r2SCAN run on NiZrN2 (space group C2/m) finished: calculated band gap = 0.0 eV
r2SCAN run on Li2Fe3N3 (space group Cmcm) finished: calculated band gap = 0.1 eV
r2SCAN+U run on CuNiO2 (space group I41/amd) finished: calculated band gap = 1.5 eV [observed: CuNiO2 (phase not stated): band gap = 2.4 eV (sol-gel film on p-Si)]
HSE06 run on KAuSe2 (space group P4/mbm) finished: calculated band gap = 1.6 eV
r2SCAN run on PbHfF8 (space group I-4m2) finished: calculated band gap = 3.0 eV
r2SCAN run on Li2Cu2O3 (space group P21/m) finished: calculated band gap = 0.8 eV
HSE06 run on K2PrCl5 (space group Pnma) (remark: 4f levels left out) finished: calculated band gap = 6.1 eV
r2SCANh run on alpha-Na2UO4 finished: calculated band gap = 3.2 eV
r2SCAN run on Sr2Ag2O3 (space group Fdd2) finished: calculated band gap = 2.4 eV
DD-r2SCANH with spin-orbit coupling run on BiNbO4 (space group P2_13) finished: calculated band gap = 5.7 eV [observed: BiNbO4 (phase not stated): band gap = 3.5 eV]
HSE06 run on MgOs2Zn5 (space group Amm2) finished: calculated band gap = 0.0 eV
r2SCAN run on BeSi(AsO4)2 (space group P-4) finished: calculated band gap = 5.0 eV
HSEsol run on BaAuAs (space group P6_3/mmc) finished: calculated band gap = 0.0 eV
r2SCAN run on MnIr (space group I4_1/amd) finished: calculated band gap = 0.0 eV
r2SCAN run on MgSc2GaTiN5 (space group P3m1) finished: calculated band gap = 1.1 eV
r2SCAN run on BaGaGe (space group P3m1) finished: calculated band gap = 0.0 eV